First-principles data

Ga2Ag2Sc (I4/mmm), on the lattice of YAg2Ga2 / r²SCAN / lowest optical phonon at the zone centre (negative if imaginary) 55.69 cm⁻¹
Bi2AuAgSr2 (Cm) / r²SCAN+D4 / density of states within about 0.4 eV of the Fermi level 0.060 states/eV per atom